DFT results

Formula & Method & Result \\
\hline
cubic TaIr3(111) on hexagonal BaNiO3(10-10) & r2SCAN+rVV10 & shortest distance across the interface 1.79 Å; interface dipole potential 2.51 eV \\
cubic CsPbF3(110) grown on hexagonal BN(0001) & r2SCAN+rVV10 with HSE06 band edges & barrier height for holes going from CsPbF3 to BN 1.88 eV \\